Formula & System & Theory & Remark & Atoms-in-molecules (AIM) charge on Mo in the ground state [e] & Bader charge on Mo in the core-hole state, including the charge of the hole [e] & Highest minus lowest initial-state Mo 3d5/2 core-level shift (CLS) among like atoms [eV] \\
\hline
pristine molybdenum (110) substrate & surface Mo atom (bonded to 10 Mo, and to C of the adsorbate; level with the adsorbate-free surface's top heavy atom; one of 6 alike) beside reacted InMe3 (split into CH3In (on Mo) and 2 × CH3 (on Mo)), θ = 0.89 nm⁻² & r2SCAN on r2SCAN+rVV10 geometries & other products may be lower & 0.11 & -0.32 & 0.08 \\